DFT results

Crystal	Symmetry	Case	Theory	Remark	Result
an isolated pair of neutral N and Ar atoms	-	lowest electronic state found, head-on collision, by centre-of-mass energy	scalar-relativistic MP2	not checked against measurements	distance of closest approach r_0 at E = 1 eV 2.163 angstrom; distance of closest approach r_0 at E = 3 eV 1.839 angstrom; distance of closest approach r_0 at E = 10 eV 1.215 angstrom; distance of closest approach r_0 at E = 30 eV 0.974 angstrom; distance of closest approach r_0 at E = 100 eV 0.748 angstrom; distance of closest approach r_0 at E = 300 eV 0.536 angstrom
O_i in amorphous InGaZnO4 with a low mass density of 5.53 g/cm³	-	site mean, E_F set to the CBM, μ = ½E(O2)	HSE06 hybrid DFT	a learned potential made the glass; not checked against measurements, and a related check on crystals missed	formation energy in charge state 0 0.97 eV; formation energy in charge state -2 -1.18 eV
silicon	-	substitutional Se dopant, 1×10²⁰ cm⁻³ of defects in the +2 charge state, neglecting phonon-carrier scattering	HSE06 (partly with r2SCAN force constants) + T-matrix and Boltzmann transport	the same calculation in r2SCAN missed its lab check on dopants that give free carriers; from a small supercell, whose images affect the defect strongly	mode-averaged phonon scattering rate at 1 THz due solely to defect-induced mass disorder 0.093 ns⁻¹; mode-averaged phonon scattering rate at 1.5 THz due solely to defect-induced mass disorder 0.57 ns⁻¹; mode-averaged phonon scattering rate at 2 THz due solely to defect-induced mass disorder 2.5 ns⁻¹; mode-averaged phonon scattering rate at 3 THz due solely to defect-induced mass disorder 57 ns⁻¹; mode-averaged phonon scattering rate at 4 THz due solely to defect-induced mass disorder 87 ns⁻¹; mode-averaged phonon scattering rate at 6 THz due solely to defect-induced mass disorder 43 ns⁻¹
amorphous In-Ga-Zn-O (In:Ga:Zn = 5:1:6)	-	Zn atom (neighbours O at 1.93, 1.94, 1.96 and 2.03 Å; nearest metal Zn at 2.91 Å; 4.52 Å from the defect) at interstitial H (charge 0; as H on metal; nearest metals Zn at 1.7 Å, In at 2.3 Å, In at 2.5 Å, In at 3.1 Å and Zn at 3.2 Å)	LAK on r2SCAN geometries	a learned potential made the glass; the structure isn't a minimum in HSE06; this form is never the stable one in HSE06	s-orbital spin population in the atom's PAW sphere -0.001 electrons; p-orbital spin population in the atom's PAW sphere 0.001 electrons; spin-up minus spin-down d occupation in the atom's PAW sphere 0.007 electrons
monoclinic hafnium oxide	#14	Br atom occupying an O lattice site, on O bonded to 3 Hf at 2.08 Å on average, magnetization 0 μB per cell at charge +3 and 1 μB per cell at charge +2	HSE06 hybrid DFT	it has rearranged away from the named sites; a lower electronic state was found; one charge is never the lowest (negative U); such values missed their lab check	reorganisation energy λ for q = +3, starting at the q = +2 equilibrium geometry 2.01 eV; S (q = +3, from the q = +2 geometry) 72; effective harmonic phonon energy of the q = +3 potential energy curve in the +3/+2 configuration coordinate diagram 25 meV; reorganisation energy λ for q = +2, starting at the q = +3 equilibrium geometry 2.95 eV; S (q = +2, from the q = +3 geometry) 130; effective harmonic phonon energy of the q = +2 potential energy curve in the +3/+2 configuration coordinate diagram 21 meV
H–Mo pair (neutral atoms, isolated)	-	different orbitals for different spins, lowest state found	scalar-relativistic r2SCAN	-	number of excess majority-spin electrons at a distance of 0.25 Å 5; number of excess majority-spin electrons at a distance of 0.3 Å 5; number of excess majority-spin electrons at a distance of 0.35 Å 5; number of excess majority-spin electrons at a distance of 0.4 Å 5; number of excess majority-spin electrons at a distance of 0.45 Å 5; number of excess majority-spin electrons at a distance of 0.5 Å 5
CH2F2 adsorbed on α-quartz SiO2(0001) with 9.7 geminal silanols per nm²	-	coverage 0.70 per nm², intact	RPBE-D3//r2SCAN+rVV10	the same calculation in r2SCAN+rVV10 missed its lab check	binding energy to the surface (negative if bound) -0.17 eV
monoclinic ZrO2	P21/c	Sb on Zr's site, charge 0, spin 1/2, about C1 symmetry, nucleus: Zr with 7 O at 2.05 to 2.28 Å, 3.89 Å from the atom with the most spin	HSE06 hybrid DFT	this charge is never the stable one; the isotropic part is numerically unsure by about 3 MHz; the isotropic part lacks core polarization	isotropic hyperfine parameter a for zirconium-91 -5.83 MHz
trigonal yttrium oxyfluoride	-	Zn interstitial defect, each chemical potential set to the energy per atom of the pure element	HSE06 hybrid DFT	a lower state may be missing; not checked against measurements	E_form (E_F at midgap) 3.00 eV; lowest-formation-energy charge state at midgap 2 e; formation energy E_f of the defect with charge +2 for a Fermi level at the top of the valence band -3.63 eV; formation energy E_f of the defect with charge 0 for a Fermi level at the top of the valence band 5.58 eV
wurtzite GaN with Ca on 8.33% of the cation sites and Zr on 8.33% of the cation sites	-	(0001) film at +2% biaxial strain, one quasi-random Ga40Ca4Zr4N48 cell, single domain	r2SCAN meta-GGA	the same calculation in r2SCAN+rVV10 missed its lab check	piezoelectric modulus d33,f of a laterally clamped film along the surface normal 5.53 pm/V
amorphous In-Ga-Zn-O (In:Ga:Zn = 3:1:2)	-	In atom (with a share of the trapped electrons; neighbours O at 2.13, 2.17 and 2.30 Å; nearest metal Ga at 2.59 Å; 5.25 Å from the defect) at an O vacancy holding one H (charge -1; as H on metal; the missing O was bonded to 2 In and 1 Ga; nearest metals In at 2.0 Å, In at 2.3 Å, Ga at 2.4 Å, Ga at 3.0 Å and Zn at 3.5 Å)	r2SCAN ΔSCF	not checked against measurements; a learned potential made the glass; metals trap two of the electrons, and in HSE06 such forms are almost never as stable as charge +1; without the cell's charged background, about 0.2 eV higher per unit of positive charge	In 3d core-level shift (CLS) from the mean In binding energy in the pristine film -0.08 eV
wurtzite GaN doped with Zr (18.8% of cation sites), charge-compensated by cation vacancies (6.25% of cation sites)	-	stress-free, Ga36Zr9N48 SQS supercell, one configuration, monodomain	DFT-LDA	the same calculation in r2SCAN+rVV10 missed its lab check	piezoelectric modulus d33 4.0 pm/V; piezoelectric modulus d31 -1.7 pm/V; piezoelectric modulus d15 -5.7 pm/V; thin-film piezoelectric coefficient d33,f along c, substrate-clamped 2.84 pm/V
V_O in a-Ga2O3	-	sample #1, 180 atoms	HSE06 hybrid DFT	a learned potential made the glass; not checked against measurements; the RPA puts such levels lower in energy	(+2/0) charge transition level below the conduction band minimum, between the most stable site of each charge state 0.30 eV
perovskite BaTiO3 with 2 interstitial H and 1 Ba vacancy in 8 formula units	-	lowest arrangement found, stress-free, space group P1	r2SCAN+rVV10	not checked against measurements	average Ba bond length 2.826 angstrom; shortest Ba–ligand distance 2.701 angstrom; CN_eff(Ba) 11.8; maximum atomic displacement of Ba relative to its ideal position 0.15 angstrom; average Ti bond length 1.933 angstrom; shortest Ti–ligand distance 1.818 angstrom
electron-impact ion-pair formation from gas-phase InH2(OH) yielding InH2⁺ and OH⁻	-	-	ωB97M-V//ωB97X-D3(BJ)	not checked against measurements	thermochemical threshold at 0 K 8.88 eV
SiH(CH3)3 + AlH3 → SiH2(CH3)2 + AlH2(CH3) (gas-phase ligand exchange)	-	-	PBE0-D3(BJ)//ωB97X-D3(BJ)	not checked against measurements	ΔH‡(298 K) relative to separated reactants on the singlet surface 64.0 kJ mol⁻¹
the reactant complex of the gas-phase oxidative addition RhCp + SiH2Cl2 → Rh(SiH2Cl)CpCl	-	triplet	PW6B95-D3(BJ)//ωB97X-D3(BJ)	not checked against measurements	ΔH_298 with respect to the isolated reactants -125.7 kJ mol⁻¹
Ru(0001) surface with an adatom	-	reaction Ru(HCOO)* → Ru(HCOO)(g) at the added Ru atom (originally bonded to 3 Ru), A = 1.57 nm² per surface cell	RPBE//r2SCAN+rVV10	not checked against measurements; its electronic state is in doubt	energy change on desorption of the etch product 4.22 eV
pristine molybdenum (110) substrate	-	C atom (in C4H4S; bonded to H, C and S, and to Mo of the surface) of reacted thiophene (rearranged), at a coverage of 0.89/nm²	r2SCAN on r2SCAN+rVV10 geometries	other products may be lower	Q_Bader of C (ground state) -0.34 e; Bader charge on C in the core-hole state, including the charge of the hole -1.25 e; core-hole-induced increase in the adsorbate's Bader electron count (overestimates CT) 0.88
Ag at the Σ5 (310)[001] symmetric tilt grain boundary in fcc Cu	-	substituting for Cu, 2.47 solute atoms per nm²	PBEsol + Landauer transport	the same calculation in r2SCAN missed its lab check on pure metals' clean boundaries	ΔRA relative to the clean boundary 0.015 fΩ m²; area-normalized resistance 0.167 fΩ m²; mean probability of electron backscattering at the interface 16.1 %; conductance per area from the Landauer formula 0.9630 ×10¹⁵ S/m²
Al3Cu2	#164	Cu vacancy defect	PBEsol + dilute-defect thermodynamics	not checked against measurements	low-T effective defect formation energy, E_f^eff, for the on-stoichiometry crystal 0.25 eV
V–O bond cleavage in VO(OH)2-OVO(OH)2 (a cluster model of V2O5) by HF2⁻ in aqueous solution	-	3 added explicit waters, c(etchant) = 1 mol/L, via initial addition of the new group to the metal	LC-ωPBE-D3(BJ)/SMD//B3LYP-D4	this method missed its lab check; includes the metal's uptake of water; the metal may hold too few waters; forms with a further bridge, which can be much lower, were left out	Gibbs energy ΔG of the post-reactive complex relative to the reactants at infinite separation (25 °C) 1.5 kJ mol⁻¹
α-Al2O3	R-3c	Y on Al's site next to interstitial H, charge +1, C1 symmetry	RPBE at r2SCAN's lattice	-	length of the defect's H-O bond 1.000 angstrom; H···O distance from the defect H atom to the nearest acceptor it points toward 1.709 angstrom
AlN(10-10) fully covered with Al–NH2 and N–H groups (one adsorbate per top-layer Al or N)	-	band of the umbrella of CH3 bonded to C (mixed with the wag of CH2 bonded to C and N; 4 modes per cell) at the reacting site after the step N-H* + Hf(NEtMe)4 → N-Hf(NEtMe)3* + HNEtMe, A_cell = 0.9 nm²	GGA-PBEsol	not checked against measurements; the product may have lower forms	integrated IR absorption intensity per cell, polarised along the surface normal 1.7 km/mol
fluorinated ZnO(10-10) in the wurtzite structure, 11.9×10¹⁴ F/cm²	-	ligand transfer F* + Zn(C2H5)2 → C2H5* + ZnF(C2H5), which hands C2H5 to a top Zn atom (originally bonded to 4 F and 1 O), A = 1.34 nm² per surface cell	HSE06-D3(BJ)//r2SCAN+rVV10	not checked against measurements; other bonds change too; the surface is metastable, as it has a lower form	overall reaction energy, separated reactants to separated products 0.29 eV; energy of reaction from the isolated reactants to the adsorbed products, without desorption -0.42 eV; E_des(product) 0.71 eV
CHCHC* ⟶ C2H2* + C* dissociation on the Si-terminated (111) facet of TiSi2 (C54 phase)	-	-	optB88-vdW//rev-vdW-DF2	not checked against measurements; the surface itself rearranges	reaction energy with each species adsorbed separately -0.13 eV
t-phase (P42/nmc) HfO2 with Si dopants on 12.5% of cation sites filling adjacent cation planes in turn, planes normal to b in the polar phase	-	unstrained Hf28Si4O64 supercell	r2SCAN+rVV10	this method missed its lab check	mean static relative permittivity at constant strain 30.1; smallest eigenvalue of the static ε_r tensor at zero strain change 22.3; median principal value of the static relative permittivity tensor, constant strain 32.1; highest principal static k value at fixed strain 35.9
clean RuAl(110) surface with an adsorbed Rh_6 cluster	-	lowest-energy structure found, unreacted with the surface	RPBE	the same calculation in r2SCAN+rVV10 missed its lab check; a larger cell may hold a lower, longer shape	energy gain per atom on clustering of isolated adatoms (positive if clustering is favourable) 0.35 eV; energy to remove one atom from the cluster as an isolated adatom 0.54 eV; excess energy per atom relative to the bulk metal 0.31 eV; mean adsorption energy per atom relative to free atoms (positive = exothermic) 4.68 eV; splitting energy into 4-atom + 2-atom adsorbed clusters 0.86 eV; splitting energy into 3-atom + 3-atom adsorbed clusters 0.39 eV
CH2CCH2 adsorption on Si-terminated MnP-type RhSi(011), axes ordered b < a < c	-	-	detailed balance with unit sticking on rev-vdW-DF2	this method missed its lab check on binding energies	log10 k_des (s⁻¹) at 200 °C -0.6; log10 k_des (s⁻¹) at 300 °C 2.6; log10 k_des (s⁻¹) at 400 °C 4.9
dissociative attachment process e + CoHCl2 → Cl + CoHCl⁻ in the gas phase	-	-	CCSD(T)//ωB97X-D3(BJ)	not checked against measurements; spin-contaminated	thermochemical threshold at 0 K 0.80 eV
the reaction RuH2(PF3)3* → RuH(PF3)3* + H* on Ru/Si-terminated CsCl-type RuSi(110)	-	-	harmonic transition-state theory on RPBE//rev-vdW-DF2	-	log10(k_1/s⁻¹), forward step, T = 200 °C 8.3; log10(k_1/s⁻¹), forward step, T = 300 °C 9.2; log10(k_1/s⁻¹), forward step, T = 400 °C 9.8; log10 of the reverse rate constant in s⁻¹ at 300 °C, per site at unit coverages 8.1
a-Si2N2O	-	reaction Si-N + H2O → Si-OH + H-N of one molecule with one Si-N bond, one bond chosen for a low-lying TS, d(Si–N) = 1.88 Å, ∠Si–N–Si = 89° and 156° from this bond, 4 N on the attacked Si, 3 Si on the leaving N	transition-state theory on r2SCAN+rVV10	not checked against measurements; a learned potential made the glass; other bonds change too; rough, as the saddle's unstable mode wasn't resolved; no tunnelling or back reaction	log₁₀ A (pre-exponential factor A in s⁻¹, with zero-point correction, 900 °C) 12.9